Simulation summary

According to HSEsol, monoclinic MgZnCdO3 (space group #8) (remark: doubtful: it includes the strain energy of another functional's geometry) has an energy of mixing from MgZn2O3 and MgCd2O3 in the Cm structure of 1.607 meV/atom.